crystal, space group, method, remark, result
PtCd, P4/mmm, r2SCAN + Boltzmann transport, this method missed its lab check, "electron mean free path at 295 K, as ρλ over the phonon-limited resistivity (along a) 28.2 nm; electron mean free path at 295 K, as ρλ over the phonon-limited resistivity (along c) 35.0 nm; current-weighted electron mean free path at 295 K (along a) 31.3 nm; current-weighted electron mean free path at 295 K (along c) 36.5 nm"
Nb3Be2, "P4/mbm, no. 127", r2SCAN + Boltzmann transport, this method missed its lab check; the mean free path is too short for Boltzmann transport to be reliable, "electron mean free path at 295 K, as ρλ over the phonon-limited resistivity (along a) 2.22 nm; electron mean free path at 295 K, as ρλ over the phonon-limited resistivity (along c) 2.58 nm; current-weighted electron mean free path at 295 K (along a) 2.57 nm; current-weighted electron mean free path at 295 K (along c) 2.89 nm"
CrB-type NbB, "Cmcm, no. 63", RPBE + Boltzmann transport, the same calculation in r2SCAN missed its lab check, "electron mean free path at 295 K, as ρλ over the phonon-limited resistivity (along a) 14.7 nm; electron mean free path at 295 K, as ρλ over the phonon-limited resistivity (along b) 14.2 nm; electron mean free path at 295 K, as ρλ over the phonon-limited resistivity (along c) 14.7 nm; current-weighted electron mean free path at 295 K (along a) 16.1 nm; current-weighted electron mean free path at 295 K (along b) 15.5 nm; current-weighted electron mean free path at 295 K (along c) 15.9 nm"
cubic Laves phase HfMo2, -, r2SCAN + Boltzmann transport, this method missed its lab check, "electron mean free path at 295 K, as ρλ over the phonon-limited resistivity 10.1 nm; current-weighted electron mean free path at 295 K 11.1 nm"
ZrSi2, Cmcm, r2SCAN + spin-orbit coupling + Boltzmann transport, the same calculation in r2SCAN missed its lab check, "electron mean free path at 295 K, as ρλ over the phonon-limited resistivity (along a) 15.2 nm; electron mean free path at 295 K, as ρλ over the phonon-limited resistivity (along b) 12.2 nm; electron mean free path at 295 K, as ρλ over the phonon-limited resistivity (along c) 15.1 nm; current-weighted electron mean free path at 295 K (along a) 16.9 nm; current-weighted electron mean free path at 295 K (along b) 13.0 nm; current-weighted electron mean free path at 295 K (along c) 16.6 nm"
L12 TiIr3, Pm-3m, PBEsol + Boltzmann transport, the same calculation in r2SCAN missed its lab check, "electron mean free path at 295 K, as ρλ over the phonon-limited resistivity 6.77 nm; current-weighted electron mean free path at 295 K 8.18 nm"
L1₁-ordered PtCu, -, r2SCAN + Boltzmann transport, this method missed its lab check, "electron mean free path at 295 K, as ρλ over the phonon-limited resistivity (along a) 23.3 nm; electron mean free path at 295 K, as ρλ over the phonon-limited resistivity (along c) 32.3 nm; current-weighted electron mean free path at 295 K (along a) 25.4 nm; current-weighted electron mean free path at 295 K (along c) 33.1 nm"
B2 PdAl, Pm-3m, PBEsol + Boltzmann transport, the same calculation in r2SCAN missed its lab check, "electron mean free path at 295 K, as ρλ over the phonon-limited resistivity 10.4 nm; current-weighted electron mean free path at 295 K 14.1 nm"
L21 Cu2ZrAl, -, r2SCAN + spin-orbit coupling + Boltzmann transport, the same calculation in r2SCAN missed its lab check, "electron mean free path at 295 K, as ρλ over the phonon-limited resistivity 7.26 nm; current-weighted electron mean free path at 295 K 7.40 nm"
Laves phase Mg2Cu3Si, -, RPBE + Boltzmann transport, the same calculation in r2SCAN missed its lab check, "electron mean free path at 295 K, as ρλ over the phonon-limited resistivity (along a) 17.6 nm; electron mean free path at 295 K, as ρλ over the phonon-limited resistivity (along c) 18.6 nm; current-weighted electron mean free path at 295 K (along a) 19.2 nm; current-weighted electron mean free path at 295 K (along c) 19.1 nm"
Li2MgIn, "Fm-3m, no. 225", r2SCAN + spin-orbit coupling + Boltzmann transport, the same calculation in r2SCAN missed its lab check, "electron mean free path at 295 K, as ρλ over the phonon-limited resistivity 13.0 nm; current-weighted electron mean free path at 295 K 13.7 nm"
CrB-type ZrAl, Cmcm, RPBE + Boltzmann transport, the same calculation in r2SCAN missed its lab check, "electron mean free path at 295 K, as ρλ over the phonon-limited resistivity (along a) 3.49 nm; electron mean free path at 295 K, as ρλ over the phonon-limited resistivity (along b) 4.03 nm; electron mean free path at 295 K, as ρλ over the phonon-limited resistivity (along c) 4.46 nm; current-weighted electron mean free path at 295 K (along a) 4.15 nm; current-weighted electron mean free path at 295 K (along b) 4.11 nm; current-weighted electron mean free path at 295 K (along c) 4.76 nm"